DFT results

With r2SCAN+rVV10, we obtain for sodium replacing vanadium in A15 V3Pd (substituted fraction x = 1/24) a mean density of states in a window of roughly ±0.4 eV centred on EF of 1.133 states/eV per atom.
Calculations on a neutral gallium-site vacancy (next to 2 Ga, 5 Hf and 2 Zr) in monoclinic ordered Hf0.5Zr0.5Ga (space group C2) (supercell size: 32 atoms) with HSE06 hybrid DFT yield a mean density of states in a window of roughly ±0.4 eV centred on EF of 0.475 states/eV per atom.
Calculations on a neutral Li interstitial in Li4Ba3Bi4 (space group C2/m) (33-atom cell) with HISS yield a mean density of states in a window of roughly ±0.4 eV centred on EF of 0.065 states/eV per atom.
Calculations on niobium replacing tantalum in tetragonal TaWN (space group P4/nmm) (substituted fraction x = 1/8) with DFT-LDA yield a mean density of states in a window of roughly ±0.4 eV centred on EF of 0.271 states/eV per atom.
Calculations on a neutral interstitial carbon atom in cubic NbIrCo4 (space group F-43m) (supercell size: 24 atoms) with HSE12 (remark: doubtful: the run may have ended in a false, metastable or unconverged electronic or spin state) yield a mean density of states in a window of roughly ±0.4 eV centred on EF of 0.155 states/eV per atom, a DOS spin polarization near EF of 15.97 %, a total spin magnetic moment of the cell of 31.99 μB and a largest local magnetic moment (spin contribution) of 2.265 μB.
Calculations on the neutral tin self-interstitial in tetragonal Pt9Sn2Sb (space group P4/mmm) (supercell size: 24 atoms) with r2SCAN meta-GGA yield a mean density of states in a window of roughly ±0.4 eV centred on EF of 0.538 states/eV per atom.
Calculations on D019 Mn3Ga (space group P63/mmc) with DFT-LDA (remark: not the ground state) yield a mean density of states in a window of roughly ±0.4 eV centred on EF of 1.255 states/eV per atom, a DOS spin polarization near EF of -4.40 % and a largest local magnetic moment (spin contribution) of 2.920 μB. Measurements on it find an ordered moment of 2.4 μB (D0_19, for Mn).
Calculations on rhombohedral Au3Sb2 (space group R-3m) with optB88-vdW yield a mean density of states in a window of roughly ±0.4 eV centred on EF of 0.445 states/eV per atom.
Calculations on a neutral zinc-on-platinum antisite (site 3 of 4) in tetragonal Pt9ZnSn2 (space group P4/mmm) (supercell size: 24 atoms) with r2SCAN meta-GGA yield a mean density of states in a window of roughly ±0.4 eV centred on EF of 0.426 states/eV per atom.
Calculations on cadmium replacing aluminum (next to 6 Ni) in trigonal ZrNiCuAl (space group P-3m1) (substituted fraction x = 1/8) with HSE06 hybrid DFT yield a mean density of states in a window of roughly ±0.4 eV centred on EF of 0.431 states/eV per atom.
With LDA (VWN), we obtain for cubic Ge5Sb3 (space group Pm-3m) (remark: doubtful) a mean density of states in a window of roughly ±0.4 eV centred on EF of 0.505 states/eV per atom.
Calculations on Zr substituting for Co in CoSn2 (space group I4/mcm) (1 in 8) with HSE06 hybrid DFT yield a mean density of states in a window of roughly ±0.4 eV centred on EF of 0.376 states/eV per atom.
With BEEF-vdW, we obtain for scandium replacing hafnium in cubic Hf3Si (space group Pm-3n) (substituted fraction x = 1/24) a mean density of states in a window of roughly ±0.4 eV centred on EF of 1.081 states/eV per atom.
With r2SCAN+rVV10, we obtain for a neutral magnesium-on-aluminum antisite in tetragonal MgRh2Al (space group P4/mmm) (supercell size: 32 atoms) a mean density of states in a window of roughly ±0.4 eV centred on EF of 0.324 states/eV per atom.
Calculations on carbon replacing boron in rhombohedral Sc3TlB (space group R-3m) (substituted fraction x = 1/7) with SOGGA yield a mean density of states in a window of roughly ±0.4 eV centred on EF of 0.902 states/eV per atom.
Calculations on orthorhombic PdInPb (space group Ima2) with LAK yield a mean density of states in a window of roughly ±0.4 eV centred on EF of 0.407 states/eV per atom.
With HSE06 hybrid DFT, we obtain for tetragonal Sr2CaAg2 (space group P4/mbm) a mean density of states in a window of roughly ±0.4 eV centred on EF of 0.567 states/eV per atom.
With DFT (PBEsol), we obtain for Zr3HfTi2GeSi2 (space group Amm2) a mean density of states in a window of roughly ±0.4 eV centred on EF of 0.723 states/eV per atom and a ΔE_mix vs. P-62m Zr3Ti3GeSi2 and P-62m Zr3Hf3GeSi2 of 6.067 meV/atom.
With vdW-DF-cx, we obtain for trigonal Mg3Y3Ir2Zn (space group P31m) a mean density of states in a window of roughly ±0.4 eV centred on EF of 0.634 states/eV per atom.
With DFT (PBEsol), we obtain for phosphorus replacing germanium (site 2 of 7) in rhombohedral SnGe11 (space group R3) (substituted fraction x = 1/44) a mean density of states in a window of roughly ±0.4 eV centred on EF of 0.169 states/eV per atom.
Calculations on antimony replacing silicon in cubic Ta4SiSe8 (space group F-43m) (substituted fraction x = 1/4) with r2SCAN meta-GGA yield a mean density of states in a window of roughly ±0.4 eV centred on EF of 0.521 states/eV per atom.
Calculations on a neutral cobalt-site vacancy in tetragonal Zr2CoNi9 (space group P4/mmm) (supercell size: 48 atoms) with DFT (PBEsol) yield a mean density of states in a window of roughly ±0.4 eV centred on EF of 0.781 states/eV per atom, a DOS spin polarization near EF of -50.31 %, a total spin magnetic moment of the cell of 14.04 μB and a largest local magnetic moment (spin contribution) of 2.037 μB.
With DFT-LDA, we obtain for silver replacing silicon (12-fold site) in C49-TiSi2 (substituted fraction x = 1/20) a mean density of states in a window of roughly ±0.4 eV centred on EF of 0.324 states/eV per atom.
Calculations on tetragonal CuAgO2 (space group I4122) with DFT-LDA yield a mean density of states in a window of roughly ±0.4 eV centred on EF of 0.512 states/eV per atom, a modulus of rigidity (Hill average) of 11.50 GPa, a Young's modulus (Voigt–Reuss–Hill average) of 33.68 GPa and a polycrystalline Poisson's ratio ν (Hill average) of 0.465.